| formula | space group | system | method | remark | result |
|---|---|---|---|---|---|
| C1 Si1 | P63mc, No. 186 | one V atom in place of Si at a (4,4) stacking fault (quadruple Shockley type) on the (0001) plane, polytype 4H, Zhdanov numbers along the outward normal of the Si face, net charge +1 | HSE06 on r2SCAN geometries (VASP) | not checked against measurements; uncertain by about 0.01 eV from the potential step across the fault | energy change on moving the guest from a bulk cubic site on its lower-energy side of the polar fault to the site nearest the fault plane (negative if bound) 0.109 eV; energy change on moving the guest from a bulk cubic site on its lower-energy side of the polar fault to the lowest-energy site near the fault (negative if bound) 0.072 eV |
| Ge(100)-(2×1)-H phase with all dimers doubly occupied as H–Ge–Ge–H | - | band of the Ge-Cl stretch of Cl bonded to Ge (one mode per cell) at the reacting site after the step Ge-H* + HfCl4 → Ge-Cl* + HfHCl3, A_cell = 1.3 nm² | rev-vdW-DF2 | the product may have lower forms | average length of the stretching bonds 2.215 Å |
| non-crystalline SiO2 with 4.1 surface OH groups per square nanometer | - | reaction [C4H7O2]* + HfCl4 → Cl* + [C4H7O2]HfCl3 at a full inhibitor layer of butanoic acid (bound by nPrCOOH + OH* → C4H7O2* + H2O; 3.4 per nm²), less one molecule per cell,, slab cell with a surface area of 1.45 nm² | ωB97M-V//r2SCAN+rVV10 | not checked against measurements; one patch of a glass that a learned potential made; the separated products may be too high; the slab has a lower form | overall reaction energy, separated reactants to separated products 0.61 eV |
| Ni–Cs pair (neutral atoms, isolated) | - | lowest electronic state found, relative to the separated-atom limit | scalar-relativistic MP2 | not checked against measurements; far from CCSD(T), as second order isn't enough | pair potential V(r) at r = 1.5 Å 12.36 eV; pair potential V(r) at r = 1.6 Å 6.336 eV; pair potential V(r) at r = 1.8 Å 0.156 eV |
| wurtzite AlN with Ga on 4.17% of the cation sites and Lu on 4.17% of the cation sites | - | stress-free, one quasi-random Al44Ga2Lu2N48 cell, single domain | LDA | not checked against measurements | elastic stiffness C11 374 GPa; elastic stiffness C12 144 GPa; elastic stiffness C13 117 GPa; elastic stiffness C33 348 GPa; elastic stiffness C44 109 GPa |
| an interstitial H2 molecule in amorphous In-Ga-Zn oxide (In:Ga:Zn = 2:3:1) | - | mean over sites beside voids, Fermi level at the conduction band minimum, against H2 gas | HISS | a learned potential made the glass; not checked against measurements | formation energy E_f of the intact H2 molecule with charge 0 0.21 eV |
| SiOC(CH3)(CHC(CH3)(O))* → acac* + Si* on the Ru(10-15) surface | - | acac: acetylacetonate | harmonic transition-state theory on rev-vdW-DF2 | this method missed its lab check on barriers | log10(kf/s⁻¹) at 200 °C 6.5; log10(kf/s⁻¹) at 300 °C 7.8; log10(kf/s⁻¹) at 400 °C 8.6; log10(k_rev/s⁻¹) at 300 °C, per site at unit coverages 5.3 |
| dissociative electron attachment to gas-phase AsH2(OH) producing AsH2⁻ and OH | - | - | ωB97M-V//ωB97X-D3(BJ) | not checked against measurements | thermodynamic energy threshold E_thr at 0 K 2.05 eV |
| clean Cu(100) | - | ordered monolayer of the phosphonic acid C6H7O3P (R-PO(OH)2 → RPO3H* + ½ H2, R = phenyl), areal density 4.51 nm⁻², 2-molecule supercell | BEEF-vdW on rev-vdW-DF2 geometries | this kind of calculation missed its lab check; such changes were mostly too negative | work function change upon coating -1.59 eV |
| aqueous conversion of [In(C3H3NS)(H2O)5]³⁺ (octahedral, singlet, ligand bound by 1 ring N) to [In(C3H3NS)(H2O)6]³⁺ (pentagonal bipyramidal, singlet, ligand bound by 1 ring N) | - | balanced by liquid water; ligand, in any protonation state: thiazole | r2SCAN-D4/SMD//B3LYP-D4 with no outer waters | not checked against measurements | standard Gibbs energy change (ΔG°, 25 °C) 13.7 kJ mol⁻¹ |
| ion-pair production in the gas phase (e + SeO3 → SeO2⁺ + O⁻ + e) | - | - | ωB97M-V//ωB97X-D3(BJ) | not checked against measurements; unsure, as CCSD(T) disagrees | thermodynamic energy threshold E_thr at 0 K 12.03 eV |
| the gas-phase reaction WOBr4 + SiH4 → W(O)HBr3 + SiH3Br | - | - | ωB97M(2)//PBE0-D3(BJ) | not checked against measurements | one-step barrier height in enthalpy at 298 K with respect to the free reactants 70.7 kJ mol⁻¹ |
| Si | - | Au substitutional adjacent to a C substitutional, charge 0, spin 1/2, about Cs symmetry, nucleus: Si with 3 Si at 2.35 Å and 1 Au at 2.52 Å, with the most spin | HSE06 | - | N↑ − N↓ in the atom's Voronoi cell 0.280 electrons; s-orbital spin population in the atom's PAW sphere 0.022 electrons; net p-electron spin within the atom's projector augmented-wave sphere 0.105 electrons |
| alpha-Al2O3 | - | C substitutional on O adjacent to H at an interstitial site, charge +1, C1 symmetry, local vibrational mode: the highest of 3, mainly a stretch of C-H | r2SCAN | - | harmonic frequency 3204 cm^-1; ω_harm (defect H → D) 2349 cm^-1; harmonic frequency with ¹³C substituted for ¹²C at the defect C atom 3196 cm^-1 |
| amorphous gallium-zinc oxide (1:2 Ga:Zn) | - | O atom (bonded to 1 Ga and 3 Zn; 3.69 Å from the defect) at interstitial H (charge +1; as a hydroxyl; nearest metals Zn at 2.5 Å, Zn at 2.5 Å, Zn at 2.5 Å, Zn at 2.9 Å and Ga at 2.9 Å) | r2SCAN | such values missed their lab check; a learned potential made the glass | C_Q (e²qQ/h) of ¹⁷O 3.28 MHz; asymmetry ηQ of the quadrupole coupling tensor 0.56 |
| P–Rh pair (neutral atoms, isolated) | - | lowest electronic state found, unrestricted calculation | scalar-relativistic r2SCAN | - | number of spin-up minus spin-down electrons with the atoms 0.5 Å apart 2; number of spin-up minus spin-down electrons with the atoms 0.6 Å apart 0.00; number of spin-up minus spin-down electrons with the atoms 0.7 Å apart 2; number of spin-up minus spin-down electrons with the atoms 0.8 Å apart 2; number of spin-up minus spin-down electrons with the atoms 0.9 Å apart 2; number of spin-up minus spin-down electrons with the atoms 1 Å apart 2 |